Cu2AgSn2 (P3m1) was studied in SevenNet-l3i5 (machine-learned potential), where its lowest ω$_{opt}$(Γ) (< 0 if imaginary) equals 53.64 cm^-1.
In experiments on GaN (P63mc), the electronic permittivity is 5.3 and the refractive index is 2.6 (at 400 nm). Within RPBE, GaN is found to have a lowest ω$_{opt}$(Γ) (< 0 if imaginary) of 136.0 cm^-1, a relative permittivity ε$_r$ (electronic contribution, averaged over directions) of 6.096 and a directionally averaged long-wavelength refractive index of 2.469.
MgCd$_3$S$_3$Se (R3m) was studied in PET-OMAD-S (machine-learned potential), where its lowest ω$_{opt}$(Γ) (< 0 if imaginary) equals 45.72 cm^-1.
Within PBEsol, cubic perovskite NiKF$_3$ (remark: doubtful) is found to have a lowest ω$_{opt}$(Γ) (< 0 if imaginary) of 140.1 cm^-1.
wurtzite AlSb (-1% biaxial strain in the (10-10) plane) was studied in PBE, where its lowest ω$_{opt}$(Γ) (< 0 if imaginary) equals 44.85 cm^-1.
θ-Ga$_2$Cu (P4/mmm) (+4.5% biaxial strain in the (001) plane, other dimensions held) was studied in PBEsol, where its lowest ω$_{opt}$(Γ) (< 0 if imaginary) equals 83.14 cm^-1.
Within PET-MAD-S 1.6 (machine-learned potential), NbMoAs4 (Cm) is found to have a lowest ω$_{opt}$(Γ) (< 0 if imaginary) of 127.0 cm^-1.
Sm-type Li was studied in MEAM (force field), where its lowest ω$_{opt}$(Γ) (< 0 if imaginary) equals 104.3 cm^-1.